When WPd3Cu2 (P4/mmm) is calculated with PET-OMAD-S (machine-learned potential), the E_f is -0.09 eV/atom.

When monoclinic Ga4N3P (Pm, monoclinic) (at the lattice parameters of Al4N3P) is calculated with PET-MAD-S 1.6+D3(BJ) (machine-learned potential) (remark: without LO-TO splitting), the highest optical phonon frequency at Γ is 706 cm^-1.

When monoclinic Nb2TaSe6H3 (Cm, monoclinic) is calculated with LDA, the E_f is -0.87 eV/atom.

We ran MACE-MPA-0 (machine-learned potential) on triclinic La3Cs3Te2S4 (P1, triclinic) and found that its V/N is 37.4 A^3/atom.

We ran r2SCAN+D3(BJ) on monoclinic Mg2Ca2Sr2SbAsP2 (Cm, monoclinic) and found that its V/N is 26.2 A^3/atom.

We ran GGA-PBEsol on Cu2FeI4 (I-42m) and found that its magnetic moment is 0.00 μB/atom.

When trigonal PdLiKF6 (P312, trigonal) is calculated with GGA-PBEsol, the elastic constant C33 is 41.02 GPa, the elastic constant C44 is 14.72 GPa, the Poisson's ratio (Voigt–Reuss–Hill average) is 0.298, the longitudinal wave speed c_L in a polycrystal is 3.753 km s⁻¹, the aggregate shear-wave velocity V_S is 2.011 km s⁻¹ and the θ_D from elastic constants is 270.0 K.

When monoclinic Al3Ga2Se8 (C2/m, monoclinic) is calculated with MACE-MPA-0 (machine-learned potential), the E_f is -0.64 eV/atom.